[MACE-MPA-0 (machine-learned potential)] RbScTl₂Cl₆ [R3, No. 146]: shear modulus (Hill average) = 4.27 GPa, Young's modulus (Hill average) = 11.59 GPa, elastic constant C11 = 22.39 GPa, elastic constant C12 = 15.70 GPa, elastic constant C13 = 9.18 GPa, elastic constant C33 = 14.50 GPa
[SevenNet-l3i5 (machine-learned potential)] SrLaBiZrO₆ [R3, No. 146]: shear modulus (Hill average) = 35.36 GPa, Young's modulus (Hill average) = 92.35 GPa, elastic constant C11 = 163.3 GPa, elastic constant C12 = 91.39 GPa, elastic constant C13 = 43.26 GPa, elastic constant C33 = 88.99 GPa
[PET-OMat-S (machine-learned potential)] LaNi₄In₆ [I-42m, No. 121]: shear modulus (Hill average) = 43.96 GPa, Young's modulus (Hill average) = 112.7 GPa, elastic constant C11 = 158.5 GPa, elastic constant C12 = 40.33 GPa, elastic constant C13 = 57.29 GPa, elastic constant C33 = 149.3 GPa
[SevenNet-0 (machine-learned potential)] Ba2SrRu3O9 [R-3m]: shear modulus (Hill average) = 25.82 GPa, Young's modulus (Hill average) = 71.49 GPa, elastic constant C11 = 155.1 GPa, elastic constant C12 = 84.06 GPa, elastic constant C13 = 71.24 GPa, elastic constant C33 = 164.1 GPa
[MACE-MPA-0 (machine-learned potential)] ordered Ba₀.₅Sr₀.₅Cu₃O₄ [Immm, No. 71]: shear modulus (Hill average) = 36.58 GPa, Young's modulus (Hill average) = 94.16 GPa, highest zone-centre vibration of the computed cell = 540.0 cm⁻¹, energy of mixing from BaCu3O4 and SrCu3O4 in the Cmmm structure = 3.205 meV/atom, Poisson's ratio (Hill average) = 0.287, longitudinal speed of sound in a polycrystal = 4.875 km/s
[MACE-MPA-0 (machine-learned potential)] Ag2Cu2Cd2SnGeSe8 [C2]: shear modulus (Hill average) = 13.95 GPa, Young's modulus (Hill average) = 37.98 GPa, highest zone-centre vibration of the computed cell = 225.4 cm⁻¹, energy of mixing from AgCuCdGeSe4 and AgCuCdSnSe4 in the I-4 structure = 2.816 meV/atom, Poisson's ratio (Hill average) = 0.361, longitudinal speed of sound in a polycrystal = 3.424 km/s
[r2SCAN] ordered ZrAuAl₀.₂₅Ga₀.₇₅ [P-43m, No. 215]: shear modulus (Hill average) = 55.74 GPa, Young's modulus (Hill average) = 146.1 GPa, elastic constant C11 = 183.1 GPa, elastic constant C12 = 101.2 GPa, elastic constant C44 = 68.50 GPa, Poisson's ratio (Hill average) = 0.310
[PBEsol] RbLiH₂BrCl₃ [P1, No. 1]: shear modulus (Hill average) = 5.88 GPa, Young's modulus (Hill average) = 15.32 GPa, highest zone-centre vibration of the computed cell = 1207 cm⁻¹, energy of mixing from RbLiH2Cl4 and RbLiH2Br4 in the I222 structure = 0.776 meV/atom, Poisson's ratio (Hill average) = 0.302, longitudinal speed of sound in a polycrystal = 2.887 km/s
[SevenNet-0 (machine-learned potential)] In2BiSe3S [C2/m]: shear modulus (Hill average) = 8.26 GPa, Young's modulus (Hill average) = 23.35 GPa, highest zone-centre vibration of the computed cell = 210.1 cm⁻¹, Poisson's ratio (Hill average) = 0.413, longitudinal speed of sound in a polycrystal = 3.131 km/s, transverse speed of sound in a polycrystal = 1.202 km/s
[MACE-MPA-0 (machine-learned potential)] ZnTaNbN4 [Imma]: shear modulus (Hill average) = 87.22 GPa, Young's modulus (Hill average) = 226.2 GPa, highest zone-centre vibration of the computed cell = 660.4 cm⁻¹, Poisson's ratio (Hill average) = 0.297, longitudinal speed of sound in a polycrystal = 6.231 km/s, transverse speed of sound in a polycrystal = 3.350 km/s
[LDA] Ba₂SrSnO [P4/mmm, No. 123]: shear modulus (Hill average) = 32.27 GPa, Young's modulus (Hill average) = 79.35 GPa, Poisson's ratio (Hill average) = 0.230, longitudinal speed of sound in a polycrystal = 4.010 km/s, transverse speed of sound in a polycrystal = 2.375 km/s, elastic Debye temperature = 255.3 K
[PET-OMat-S (machine-learned potential)] antiperovskite Fe₃PtN: shear modulus (Hill average) = 60.35 GPa, Young's modulus (Hill average) = 162.4 GPa, elastic constant C11 = 269.6 GPa, elastic constant C12 = 128.1 GPa, elastic constant C44 = 54.26 GPa, Poisson's ratio (Hill average) = 0.346
[PBEsol] KLiTlSb [R3m, No. 160]: shear modulus (Hill average) = 9.12 GPa, Young's modulus (Hill average) = 23.45 GPa, elastic constant C11 = 39.48 GPa, elastic constant C12 = 14.78 GPa, elastic constant C13 = 11.35 GPa
[PBEsol] MgS [F-43m, No. 216]: shear modulus (Hill average) = 18.35 GPa, Young's modulus (Hill average) = 49.84 GPa, elastic constant C11 = 71.43 GPa, elastic constant C12 = 52.03 GPa, elastic constant C44 = 28.08 GPa, Poisson's ratio (Hill average) = 0.358
[PET-MAD-S 1.6 (machine-learned potential)] YScAuAg [F-43m, No. 216]: shear modulus (Hill average) = 26.14 GPa, Young's modulus (Hill average) = 71.01 GPa, elastic constant C11 = 118.5 GPa, elastic constant C12 = 65.99 GPa, elastic constant C44 = 26.07 GPa, Poisson's ratio (Hill average) = 0.358
[PET-OMat-S (machine-learned potential)] Sc₂Pt₇RhIn₆ [Pm, No. 6]: shear modulus (Hill average) = 18.09 GPa, Young's modulus (Hill average) = 51.95 GPa, highest zone-centre vibration of the computed cell = 223.1 cm⁻¹, Poisson's ratio (Hill average) = 0.436, longitudinal speed of sound in a polycrystal = 3.498 km/s, transverse speed of sound in a polycrystal = 1.181 km/s